Computed values

monoclinic EuSbO4 (P21/c, No. 14) was studied in r²SCAN, where its highest phonon frequency ω_max equals 772 cm^-1, its zone-center wavenumber νLO of the highest longitudinal mode equals 771 cm^-1, its DOS-weighted average phonon frequency ωav equals 355 cm^-1, its Debye temperature ΘD based on the mean phonon frequency ⟨ω⟩ equals 682 K, its max. phononic bandgap width equals 0 cm^-1 and its ZPVE equals 66.1 meV/atom.
Ba2InIrO6 (C2/m) was studied in r²SCAN (remark: has imaginary modes; may be too low, without LO-TO splitting), where its highest phonon frequency ω_max equals 769 cm^-1.
h-BN (P63/mmc) was studied in r²SCAN+rVV10, where its highest phonon frequency ω_max equals 1623 cm^-1, its zone-center wavenumber νLO of the highest longitudinal mode equals 1623 cm^-1, its DOS-weighted average phonon frequency ωav equals 840 cm^-1, its Debye temperature ΘD based on the mean phonon frequency ⟨ω⟩ equals 1612 K, its max. phononic bandgap width equals 20 cm^-1 and its ZPVE equals 156.3 meV/atom. As measured, it has a Debye temperature of 598 K (hexagonal (h-BN)). As measured, BN (cubic, F-43m) has a zone-centre LO phonon of 1305 cm⁻¹ (polycrystal, Raman scattering).
Cu2SnO3 (Imm2) was studied in r²SCAN (remark: has imaginary modes; may be too low, without LO-TO splitting), where its highest phonon frequency ω_max equals 612 cm^-1.
Within r²SCAN, Zr2TiAl (Fm-3m) is found to have a highest phonon frequency ω_max of 278 cm^-1, a DOS-weighted average phonon frequency ωav of 172 cm^-1, a Debye temperature ΘD based on the mean phonon frequency ⟨ω⟩ of 330 K, a max. phononic bandgap width of 65 cm^-1, a ZPVE of 32.0 meV/atom and a cv at 298 K of 0.363 kJ/(kg K).
CrTa2F12 (P-1) was studied in r²SCAN+U+rVV10, where its highest phonon frequency ω_max equals 740 cm^-1, its zone-center wavenumber νLO of the highest longitudinal mode equals 739 cm^-1, its DOS-weighted average phonon frequency ωav equals 295 cm^-1, its Debye temperature ΘD based on the mean phonon frequency ⟨ω⟩ equals 565 K, its max. phononic bandgap width equals 53 cm^-1 and its ZPVE equals 54.8 meV/atom.
Within r²SCAN+rVV10, tetragonal Al2TeS2 (I41md, No. 109) is found to have a highest phonon frequency ω_max of 503 cm^-1, a zone-center wavenumber νLO of the highest longitudinal mode of 503 cm^-1, a DOS-weighted average phonon frequency ωav of 251 cm^-1, a Debye temperature ΘD based on the mean phonon frequency ⟨ω⟩ of 482 K, a max. phononic bandgap width of 23 cm^-1 and a ZPVE of 46.7 meV/atom.
monoclinic Ba5Ta2O11 (C2/c, No. 15) was studied in r²SCAN (remark: has imaginary modes), where its highest phonon frequency ω_max equals 856 cm^-1.